## Li4Ga3Si3O12Cl [P-43n]
r2SCAN+rVV10 results
enthalpy of formation: -2.6 eV/atom

## RaAcTl2 [P4/mmm]
DFT-r2SCAN results
enthalpy of formation: -0.4 eV/atom

## AlSnF5 [Imma]
r2SCAN+rVV10 results
enthalpy of formation: -3.2 eV/atom

## calcium imide [R3m]
optB86b-vdW results
enthalpy of formation: -0.9 eV/atom

## CaSeO2 [P1]
optB86b-vdW results
enthalpy of formation: -2.0 eV/atom

## lithium calcium hexafluoroaluminate (LiCAF)
DFT-r2SCAN results
enthalpy of formation: -3.9 eV/atom

## CsNbB2O6 [Cm]
DFT-r2SCAN results
enthalpy of formation: -2.7 eV/atom

## SrCrF8 [P2/m]
r2SCAN+rVV10 results
enthalpy of formation: -2.7 eV/atom